1. P42/mnm RuO2(110) on P-6m2 ZrTe(11-20), fit 3: r²SCAN+rVV10 ideal work of separation (W$_{sep}$) 3.54 J m⁻², shortest interatomic distance across the interface 1.93 Å, contact potential difference 1.82 eV
2. orthorhombic InGaN$_{2}$(010) [wurtzite (10-10)] on orthorhombic AlGaN$_{2}$(100) [wurtzite (11-20)]: r²SCAN+rVV10 ideal work of separation (W$_{sep}$) 2.03 J m⁻², shortest interatomic distance across the interface 1.56 Å, interfacial dipole 0.268 eV
3. bilayer with MoTeSe on top of ZrSSe: r²SCAN+rVV10 E$_{b}$ 15.6 meV Å⁻², d$_{interlayer}$ 3.48 Å, interfacial dipole -0.0769 eV
4. cubic Co$_{2}$MnSi(110) on cubic CdF$_{2}$(110), lattice match 2: r²SCAN+rVV10 shortest interatomic distance across the interface 1.95 Å, interfacial dipole 0.00802 eV
5. tetragonal SnO$_{2}$(100) covered by cubic OsSi(100): r²SCAN+rVV10 with HSE06 band edges valence band lineup (OsSi measured from SnO$_{2}$) 3.03 eV, conduction band lineup (OsSi measured from SnO$_{2}$) 0.974 eV
6. cubic Cs$_{2}$SnCl$_{6}$(100) covered by rhombohedral BaSiF$_{6}$(10$\bar{1}$0), lattice match 2: r²SCAN+rVV10 with HSE06 band edges valence band lineup (BaSiF$_{6}$ measured from Cs$_{2}$SnCl$_{6}$) -3.19 eV, conduction band lineup (BaSiF$_{6}$ measured from Cs$_{2}$SnCl$_{6}$) 3.21 eV
7. cubic MnS(100) covered by cubic SrO(100): r²SCAN+rVV10 with HSE06 band edges valence band lineup (SrO measured from MnS) -2.46 eV, conduction band lineup (SrO measured from MnS) -0.503 eV
8. P63mc CdS(10-10) on P21 Te2O5(100): r²SCAN+rVV10 ideal work of separation (W$_{sep}$) 0.774 J m⁻², shortest interatomic distance across the interface 1.67 Å, interfacial dipole -1.54 eV
9. AlPtNd [No. 62]: r²SCAN (remark: 4f moments left out) net spin moment 0.00 Bohr magnetons per atom
10. fcc Cu(111) on trigonal MgCl$_{2}$(0001), lattice match 2: r²SCAN+rVV10 (remark: this method failed a lab check: work of separation) ideal work of separation (W$_{sep}$) 0.268 J m⁻²
11. anti-ThCr2Si2-type La$_{2}$BiO$_{2}$(101) on fcc Cu(110), lattice match 2: r²SCAN+rVV10 ideal work of separation (W$_{sep}$) 1.51 J m⁻², shortest interatomic distance across the interface 2.10 Å, contact potential difference -1.28 eV
12. fcc Pd(100) on CsCl-type PrHg(100), lattice match 3: r²SCAN+rVV10 ideal work of separation (W$_{sep}$) 4.32 J m⁻², shortest interatomic distance across the interface 2.88 Å, contact potential difference 1.99 eV
13. tetragonal LaOBr(001) on tetragonal Ba$_{2}$ZrO$_{4}$(001): r²SCAN+rVV10 ideal work of separation (W$_{sep}$) 0.335 J m⁻², shortest interatomic distance across the interface 3.38 Å, interfacial dipole 0.246 eV
14. fluorite CaF$_{2}$(110) on orthorhombic La$_{2}$TiO$_{5}$(001): r²SCAN+rVV10 ideal work of separation (W$_{sep}$) 1.66 J m⁻², shortest interatomic distance across the interface 2.06 Å, interfacial dipole -0.0143 eV
15. hexagonal AlN(10$\bar{1}$0) covered by orthorhombic CaSO$_{4}$(001): r²SCAN+rVV10 with HSE06 band edges valence band lineup (CaSO$_{4}$ measured from AlN) -2.33 eV, conduction band lineup (CaSO$_{4}$ measured from AlN) 0.247 eV
16. cubic BaF$_{2}$(111) covered by cubic KMgF$_{3}$(110): r²SCAN+rVV10 with HSE06 band edges valence band lineup (KMgF$_{3}$ measured from BaF$_{2}$) -0.652 eV, conduction band lineup (KMgF$_{3}$ measured from BaF$_{2}$) 0.311 eV